Simulation summary

compound, case, method, Wiberg bond index between In and the ligand N atom, min. In–O(aqua) Wiberg bond order (WBO), In–H₂O Wiberg bond order (highest value)
aqueous [In(C₂H₃N)(H₂O)₅]³⁺ ion, "octahedral, singlet, ligand bound by 1 N; ligand, in any protonation state: acetonitrile", ωB97M-V/SMD//B3LYP-D4 with no outer waters, 0.41, 0.32, 0.33